Calculated properties

- monoclinic HfO2 [P21/c], Mg on Hf's site next to W on Hf's site, in its lowest form at each charge: r2SCAN (remark: not checked against measurements) algebraically smallest eigenvalue of P_ij, the elastic dipole tensor, in the 0 charge state (positive if the crystal expands) -11.1 eV, intermediate eigenvalue of the elastic dipole tensor in charge state 0 (positive for lattice expansion) -7.2 eV, maximum eigenvalue of the elastic dipole tensor P_ij for q = 0 (positive = expansive) -6.0 eV
- reaction MoCp(CO)* → Mo(Cp)* + CO* on Mo(111): harmonic transition-state theory on r2SCAN+rVV10//rev-vdW-DF2 (remark: the same calculation in rev-vdW-DF2 missed its lab check on barriers; an adsorbate's ring lies on the surface, and has nearly left its metal) log10 of the forward rate constant in s⁻¹ at 200 °C 10.7, log10 of the forward rate constant in s⁻¹ at 300 °C 11.1, log10 of the forward rate constant in s⁻¹ at 400 °C 11.4
- an As vacancy near the interface of pseudomorphic Al0.25Ga0.75As on GaAs(001), 6.4 Å into the GaAs from interface 1, at a site bonded to 4 Ga: TASK (remark: one site in one model; shallow levels aren't counted; the defect moves or rebonds away from this site) q(E_F = E_VBM), GaAs 1 e, thermodynamically stable charge state at E_F = E_CBM in GaAs -3 e
- hydroxylated α-Al2O3(1-102), with 4.1 terminal OH and 4.1 bridging OH per nm², Si atom (in C3H9Si; bonded to 3 C, and to O of the surface) of reacted SiMe3Cl (split into C3H9Si (on O) and Cl (on Al)), coverage 0.82 per nm²: r2SCAN+rVV10 (remark: other products may be lower) shortest Si–C bond length 1.85 Å, longest Si–C bond length 1.86 Å, length of the Si-O bond to the substrate 1.71 Å, height above the topmost non-hydrogen atom of the adsorbate-free surface 1.5 Å
- thermal ALD of RuAl on Al/Ru-terminated RuAl(110) from Ru(C6H6)(chd), then AlH(CH3)2, doses: 10 Pa for 2 s then 100 Pa for 10 s, with 5 s purges, chd: 1,3-cyclohexadiene: a mean-field microkinetic model on rev-vdW-DF2 (worse than guessing on published processes) (remark: this model missed its lab check; the model has no sink for the precursor's carbon, so any that stays limits growth; no growth of RuAl, with solid C favoured; that may be false, as this functional puts deposition too far uphill) net areal density of Al atoms added per cycle at 100 °C 0.00 atoms/nm², net areal density of Ru atoms added per cycle at 100 °C 0.00 atoms/nm², net areal density of Al atoms added per cycle at 200 °C 0.00 atoms/nm², net areal density of Ru atoms added per cycle at 200 °C 0.00 atoms/nm², net areal density of Al atoms added per cycle at 300 °C 0.00 atoms/nm², net areal density of Ru atoms added per cycle at 300 °C 0.00 atoms/nm²
- gaseous NiH2, name: nickel dihydride: binary-encounter-Bethe (BEB) theory on G0W0 levels//ωB97X-D3(BJ) (remark: not checked against measurements; a ground state's spin is unsure) total ionisation cross section σ_ion for 10 eV electrons 0.0108 Å², total ionisation cross section σ_ion for 12 eV electrons 0.221 Å², total ionisation cross section σ_ion for 15 eV electrons 0.794 Å², total ionisation cross section σ_ion for 20 eV electrons 1.72 Å², total ionisation cross section σ_ion for 30 eV electrons 2.91 Å², total ionisation cross section σ_ion for 50 eV electrons 3.96 Å²
- amorphous Y2O3, reaction Y-O + NH3 → Y-NH2 + H-O of one molecule with one Y-O bond, at one 2.33 Å bond picked for a low product, with the attacked Y bonded to 7 O, and the leaving O to 4 Y at angles of 103°, 132° and 139° to the bond, at the transition state: r2SCAN+rVV10 (remark: a learned potential made the glass; other bonds change too) imaginary frequency (rest of the glass fixed) 861 1/cm, r(Y_attacked–O_leaving) 3.72 Å, internuclear distance r between the attacked yttrium and the nitrogen of the attacking molecule 2.70 Å, d(N_molecule–H_transferred) 1.28 Å, distance between the leaving-group oxygen and the transferring hydrogen 1.23 Å
- amorphous In-Ga-Zn oxide (In:Ga:Zn = 3:2:1), O atom (of a hydroxyl; neighbours Ga at 1.91 Å (which has 4 O), In at 2.34 Å (6 O); H at 0.972 Å; 0.97 Å from the defect) at an O vacancy holding two H (charge +2; as one H on metal and a hydroxyl; the missing O was bonded to 2 In and 1 Ga; nearest metals In at 2.0 Å, In at 2.1 Å, Ga at 2.8 Å, Ga at 3.0 Å and Ga at 3.4 Å): HSE06 on r2SCAN geometries (remark: such values missed their lab check; a learned potential made the glass; the sign means little, as η is near 1) ¹⁷O C_Q 5.88 MHz, asymmetry η_Q of the quadrupole coupling tensor 0.97
- t-HfO2 (101) slab in vacuum (P42/nmc, 6 cation layers), indices based on a 3.6 × 3.6 × 5.2 Å unit cell, no adsorbates, 1 Ba_Hf + 1 V_O per 45 Å² cell, dopants at the slab center: LDA on r2SCAN+rVV10 geometries (remark: not checked against measurements; includes the doped film's leaving its phase) magnitude of the doping-induced change in the vacuum-level step 0.44 eV
- non-crystalline Ga-Zn oxide of metal composition Ga:Zn = 1:1, Ga atom (with a share of the trapped electrons; neighbours O at 1.86, 1.97 and 2.11 Å; nearest metal Zn at 2.59 Å; 1.55 Å from the defect) at an O vacancy (charge 0; the missing O was bonded to 2 Ga and 1 Zn; nearest metals Ga at 1.6 Å, Zn at 1.7 Å, Ga at 2.8 Å, Zn at 3.0 Å and Ga at 3.2 Å): LAK ΔSCF on r2SCAN geometries (remark: not checked against measurements; a learned potential made the glass) E_B(Ga 2p) − ⟨E_B(Ga 2p, defect-free film)⟩ -0.36 eV
- Si(111), with one H on each top Si atom, then modified (added HCl: 1.7 per nm²), recoil ejection of H from the surface, kick along the outward normal to the H atom, which has 1 H-Si bond to the surface and is outermost, 1.15 nm² cell at 0 K: PBEsol on r2SCAN geometries (remark: the same calculation in r2SCAN missed its lab check on differences between elements' cohesive energies) neutral H removal energy at frozen geometry 3.65 eV
- adsorbate-free wurtzite-type ZnO(10-10), F atom (bonded to 2 Zn of the surface) of reacted NF3 (split into FN (on O) and 2 × F (on Zn)), adsorbate coverage of 0.75 per nm²: r2SCAN on r2SCAN+rVV10 geometries (remark: other products may be lower) net Bader charge of the fluorine atom in the ground state -0.74 e, final-state partial charge on F from Bader analysis, including the charge of the core hole -0.01 e, Bader electron gain ΔN of the adsorbate in response to core ionization (overestimates the transferred charge) 0.26
- alpha-cristobalite SiO2 (101) surface carrying 4.9 × 10¹⁴ single silanols/cm², band of the bend of OH bonded to Hf and Si (the higher in wavenumber of 2 such; one mode per cell) at the reacting site after the step Ta-O-H* + HfCl4 → Ta-O-HfCl3* + HCl (earlier: TaCl5 binds at O-H and loses Cl as HCl, then H2O replaces the grafted group's Cl with OH, releasing HCl (four times)), lateral cell size 1.6 nm²: PBEsol (remark: not checked against measurements; the product may have lower forms; rough, from few k-points) I_IR per cell (in-plane, x + y) 30 km/mol
- non-crystalline In-Ga oxide of metal composition In:Ga = 2:1, In atom (bonded to 5 O at 2.04 to 2.16 Å), pristine structure from quench run 3: HSE06 on r2SCAN geometries (remark: such values missed their lab check, which had only other elements; a learned potential made the glass) ¹¹⁵In quadrupolar coupling constant C_Q 363 MHz
- tetragonal Al3 Ru2 [I4/mmm], Os dopant on an Al site (Os_{Al}), lowest-energy inequivalent site, rich limits bounded by the elemental phases or spontaneous vacancy formation, competing compounds not considered: r2SCAN (remark: not checked against measurements) heat of solution of bulk osmium at the Ru-rich limit 1.19 eV, heat of solution of bulk osmium at the Al-rich limit 2.46 eV
- aqueous Si-Si bond oxidation reaction SiF3-SiH2F + H2O2 (cluster model of silicon), 1 M etchant, +3 explicit H2O, multi-step oxidation: ωB97M-V/SMD//B3LYP-D4 (remark: this method missed its lab check) relative electronic energy of the pre-reactive complex (separated reactants set to zero) -43.9 kJ mol⁻¹, electronic energy change from the separated reactants to the first transition state (forming the Si-O bond) -36.2 kJ mol⁻¹, electronic energy of the first intermediate relative to the separated reactants (with the bond whole) -47.6 kJ/mol, ΔE(TS2, H transfer) relative to separated reactants -38.1 kJ mol⁻¹, electronic energy of the second intermediate relative to the separated reactants (with the bond whole) -41.9 kJ/mol, electronic energy of the third transition state relative to the separated reactants (2 Si-O bonds form, Si-Si breaks, O-O breaks and H transfer) -16.4 kJ/mol
- missing Si atom close to the Si3N4/Si(111) heterointerface, 4.6 Å into the Si from interface 1, at a site bonded to 4 Si: TASK (remark: one site in one model; shallow levels aren't counted; a nearby site is lower; a lower state of another sort isn't counted) stable charge state q for E_F = E_V (Si) 0.00 e, stable charge q with the Fermi energy at the bottom of the Si conduction band -1 e
- reaction Ru(EtCp)(dmpd)(g) + 38/3 O3(g) → Ru(s) + 14 CO2(g) + 10 H2O(g), dmpd: 2,4-dimethylpentadienyl: ωB97M-V with measured sublimation enthalpies (remark: this method missed its lab check) ΔH_rxn(298 K) -105.92 eV
- clean Ge(001)-(2×1) surface, reaction H2Se(g) → SeH* + H* (dissociative adsorption) at the two atoms of one dimer (bare Ge and bare Ge), 2.56 nm² slab cell: transition-state theory on r2SCAN+rVV10 (remark: this method missed its lab check on barriers) base-10 logarithm of the rate constant (s⁻¹) at 300 °C, with the adsorbed state as the initial state 11.1, base-10 logarithm of the rate constant (s⁻¹) at 400 °C, with the adsorbed state as the initial state 11.3, base-10 logarithm of the rate constant (s⁻¹) at 500 °C, with the adsorbed state as the initial state 11.4
- NbB2 [P6/mmm], V migration by the vacancy mechanism, on Nb's site, paired with a vacancy of Nb: PBEsol on r2SCAN geometries local magnetic moment on V in the most stable configuration 0 Bohr magnetons
- non-crystalline Al2O3 layer over a non-crystalline InGaZn4O7 underlayer, O atom (bonded to 3 Al at 1.83 Å; 2.5 Å from the defect's centre; 5.0 Å into the amorphous Al2O3 from the interface) at an O vacancy with added N (charge -1; 5.3 Å into the amorphous Al2O3 from the interface) in a stack: r2SCAN ΔSCF on HSE06 geometries (remark: atoms' shifts narrowly missed their lab check; one small model of the interface) O 1s BE shift vs. the same atom without the defect -1.21 eV
- TiSi2 [Cmcm], dissolved Nb, rich limits set by the pure elements or spontaneous vacancies, ignoring other compounds: r2SCAN (remark: this method missed its lab check; this route is in doubt) equilibrium activation energy for diffusion by the Ti vacancy mechanism, relative to its most stable site (Ti-rich limit) 8.06 eV, equilibrium activation energy Q for diffusion via Ti vacancies in the Si-rich limit, measured from its lowest-energy site 6.65 eV
- tetragonal N5 Ta4 [I4/m], Sn_{i} diffusion: r2SCAN QTAIM charge of Sn in the ground-state configuration 2.16 e, local magnetic moment on Sn in the most stable configuration 0 Bohr magnetons, ground-state relaxation volume 15.7 Å3, minimum Sn-N distance in the ground state 2.03 Å
- non-crystalline In-Ga oxide of metal composition In:Ga = 1:2, mean spectrum of 8 random O atoms, defect-free quenched configuration #5, spectral broadening 1 eV, measured ZnO peak used as the energy calibration standard: LAK with a full core hole on r2SCAN geometries (remark: such values missed their lab check; a learned potential made the glass) O K-edge absorption threshold (taken at a cross-section of 0.25 Mb) 532.03 eV, O K-edge XAS centroid (528–548 eV) 538.50 eV, photon energy hν of the single maximum in the O K-edge photoabsorption cross-section 533.7 eV